First-principles data

Crystal; Symmetry; Case; Theory; Emission width at 300 K (electron capture at charge 0) [eV]
KScO2; R-3m; N incorporated on the O sublattice (NO); r²SCAN with HSE06 band edges; 0.66